DFT results

Nb₆WBi (No. 139) was studied in r2SCAN, where its G equals 64 GPa and its E-modulus equals 172 GPa.
Within r2SCAN, MnFeN₂ (No. 115) is found to have a G of 52 GPa and an E-modulus of 141 GPa.
ZnNiFe₄O₈ (No. 216) was studied in r2SCAN+U, where its G equals 60 GPa and its E-modulus equals 162 GPa.
MgB₃C₂N (No. 15) was studied in r2SCAN, where its G equals 101 GPa and its E-modulus equals 248 GPa.
Cr2Mn4GeSiC2 (Amm2) was studied in r2SCAN, where its G equals 98 GPa and its E-modulus equals 237 GPa.
FrK₂As (No. 185) was studied in r2SCAN, where its G equals 5 GPa and its E-modulus equals 13 GPa.
Within r2SCAN, half-Heusler ZrNiGe (No. 216) is found to have a G of 88 GPa and an E-modulus of 221 GPa.
Within r2SCAN+rVV10, CdFe2S4 (I-42m) is found to have a G of 17 GPa and an E-modulus of 45 GPa.
Within r2SCAN+U, Ti₃SiO₈ (No. 14) is found to have a G of 136 GPa and an E-modulus of 344 GPa.
Within r2SCAN, Si₃N₄ (No. 31) is found to have a G of 127 GPa and an E-modulus of 312 GPa. Experiment gives Si3N4 (phase not stated) a Young's modulus of 310 GPa (bulk). Experiment gives Si3N4 (β, P63/m) a shear modulus of 123 GPa.
Within PBEsol, LuVGe (I4/mmm) is found to have a G of 43 GPa and an E-modulus of 115 GPa.
Cu₃NbTe₄ (No. 111) was studied in r2SCAN+rVV10, where its G equals 20 GPa and its E-modulus equals 53 GPa.